Tungsten substituting for gallium (W_Ga) in ZB gallium(III) arsenide was studied in DD-RSH-CAM (remark: spin-orbit coupling matters here, and is left out; less sure for a partly filled d or f shell), where its (0/+) level relative to the valence band maximum equals 0.90 eV, its (0/+) level's depth below the conduction band minimum equals 0.67 eV, its (-/0) level relative to the valence band maximum equals 1.40 eV and its (-/0) level's depth below the conduction band minimum equals 0.18 eV.
Within DD-RSH-CAM, zinc substituting for silicon (Zn_Si) in zinc-blende Ge₀.₅Si₀.₅ (remark: may be too deep) is found to have a (-/0) level relative to the valence band maximum of 0.36 eV, a (-/0) level's depth below the conduction band minimum of 0.65 eV, a (2-/-) level relative to the valence band maximum of 0.63 eV and a (2-/-) level's depth below the conduction band minimum of 0.37 eV.
Within DFT-HSE06, substitutional P on the S sublattice next to an adjacent V_S in the same S sublayer of unsupported monolayer 2H-WS₂ (remark: such values missed their lab check) is found to have a (0/+) level relative to the valence band maximum of -0.25 eV, a (0/+) level's depth below the conduction band minimum of 2.61 eV, a CTL (+1/0) w.r.t. vacuum of -6.37 eV, a (-/0) level relative to the valence band maximum of 0.74 eV, a (-/0) level's depth below the conduction band minimum of 1.63 eV and a CTL (0/-1) w.r.t. vacuum of -5.38 eV.
Within DFT-r2SCAN, iridium substituting for indium (Ir_In) in zinc-blende indium(III) phosphide (net spin moment: 0 μB for charge +2, 1 μB for charge +1) (remark: this method missed its lab check) is found to have a (+/2+) level relative to the valence band maximum of 0.19 eV and a (+/2+) level's depth below the conduction band minimum of 0.84 eV.
Within r2SCAN with HSE06 band edges + a polaron self-interaction correction, gadolinium substituting for hafnium (Gd_Hf) in ordered Hf₀.₅Zr₀.₅O₂ (Cmmm) (remark: the host's gap may be too narrow; this method missed its lab check; 4f levels left out) is found to have a (-/0) level relative to the valence band maximum of 0.59 eV and a (-/0) level's depth below the conduction band minimum of 4.71 eV.
Within DD-RSH-CAM, rhenium substituting for gallium (Re_Ga) in wurtzite gallium(III) nitride (P6₃mc) (remark: spin-orbit coupling matters here, and is left out; less sure for a partly filled d or f shell) is found to have a (0/+) level relative to the valence band maximum of 3.23 eV and a (0/+) level's depth below the conduction band minimum of 0.40 eV.
Within DFT-r2SCAN, a silicon–nitrogen divacancy (V_Si–V_N) in β-silicon nitride (nitrogen site having 3 silicon neighbours, mean distance 1.73 Å, excess of spin-up over spin-down worth 1 μB at charge 0 and 0 μB at charge -1, charge -1 relaxed to a metastable form) (remark: this method missed its lab check) is found to have a (-/0) level relative to the valence band maximum of 1.18 eV and a (-/0) level's depth below the conduction band minimum of 3.81 eV.
Within dielectric-dependent range-separated hybrid r2SCAN, a vacancy of S beside a vacancy of S in the same plane in free-standing monolayer MoSSe (Janus 2H) (remark: the same atoms are lower as another defect; such values missed their lab check) is found to have a (0/+) level relative to the valence band maximum of 0.33 eV, a (0/+) level's depth below the conduction band minimum of 2.27 eV, a CTL (+1/0) w.r.t. vacuum of -6.01 eV, a (-/0) level relative to the valence band maximum of 1.87 eV, a (-/0) level's depth below the conduction band minimum of 0.72 eV and a CTL (0/-1) w.r.t. vacuum of -4.46 eV.
Within dielectric-dependent range-separated hybrid r2SCAN, Ga adatom on free-standing monolayer GaSe (remark: such values missed their lab check) is found to have a (0/+) level relative to the valence band maximum of 2.63 eV, a (0/+) level's depth below the conduction band minimum of 1.10 eV, a CTL (+1/0) w.r.t. vacuum of -4.16 eV, a (-/0) level relative to the valence band maximum of 2.68 eV, a (-/0) level's depth below the conduction band minimum of 1.06 eV and a CTL (0/-1) w.r.t. vacuum of -4.12 eV.
An interstitial copper atom (Cuᵢ) in CuAu-I Ga₀.₅Al₀.₅As (alloy with an ordered atomic arrangement) was studied in DD-RSH-CAM (remark: a lower state may be missing; a less sure level; may be too deep; less sure for a partly filled d or f shell; this method missed its lab check), where its (0/+) level relative to the valence band maximum equals 1.77 eV and its (0/+) level's depth below the conduction band minimum equals 0.26 eV.
An interstitial copper atom paired with nitrogen substituting for oxygen (Cuᵢ–N_O) in low quartz (silicon dioxide) (most stable geometry for each charge state) was studied in DD-r2SCAN (remark: not checked against measurements), where its (+/2+) level relative to the valence band maximum equals 2.48 eV, its d(E_T − E_V)/dp, +2/+1 level equals 53 meV/GPa and its shift per unit pressure of the (+2/+1) trap depth measured from the conduction band edge, E_C − E_T equals 76 meV/GPa.
An interstitial iron atom (Feᵢ) in zinc-blende gallium(III) phosphide was studied in r2SCAN with HSE06 band edges (remark: a lower state may be missing; less sure for a partly filled d or f shell), where its (+/2+) level relative to the valence band maximum equals 0.37 eV, its (+/2+) level's depth below the conduction band minimum equals 1.89 eV, its (0/+) level relative to the valence band maximum equals 1.37 eV and its (0/+) level's depth below the conduction band minimum equals 0.89 eV.
Sb on Al's site in wurtzite AlN (P63mc) was studied in DD-RSH-CAM, where its (0/2+) level relative to the valence band maximum equals 3.89 eV and its (0/2+) level's depth below the conduction band minimum equals 2.50 eV.
A hafnium vacancy (V_Hf) in hafnium orthosilicate (I4₁/amd) (net spin moment: 1 μB for charge -3, 0 μB for charge -4) was studied in HISS (remark: one charge is never the lowest (negative U); this method missed its lab check), where its (4-/3-) level relative to the valence band maximum equals 2.61 eV and its (4-/3-) level's depth below the conduction band minimum equals 5.59 eV.
An interstitial copper atom (Cuᵢ) in baddeleyite-type hafnia (most stable geometry for each charge state) was studied in DFT-r2SCAN (remark: not checked against measurements), where its (-/+) level relative to the valence band maximum equals 4.02 eV, its d(E_T − E_V)/dp, +1/-1 level equals 21 meV/GPa and its shift per unit pressure of the (+1/-1) trap depth measured from the conduction band edge, E_C − E_T equals -15 meV/GPa.
An interstitial titanium atom (Tiᵢ) in zinc-blende aluminium phosphide (F4̄3m) was studied in DFT-HSE06 (remark: a lower state may be missing; less sure for a partly filled d or f shell; a charge may not be stable; this method missed its lab check), where its (2+/3+) level relative to the valence band maximum equals 0.16 eV and its (2+/3+) level's depth below the conduction band minimum equals 2.12 eV.